Calculated properties

Calculations on intermetallic MgLaScPt2 (F222, #22) with AM05 yield a DOS near EF (about ±0.4 eV) of 0.750 states/eV per atom.
With r2SCAN, we obtain for InGa3AsSb3 (R3m, #160) a lowest zone-center optical phonon frequency (negative if imaginary) of 33.28 cm^-1.